Computed values

Al₂B₃GaIn₄Sb₁₀ (space group C2, No. 5) / DFT-LDA (remark: doubtful: it includes the strain energy of another functional's geometry) / energy of mixing from In2Ga2AlSb5 and In2B2AlSb5 in the C2221 structure: -15.53 meV/atom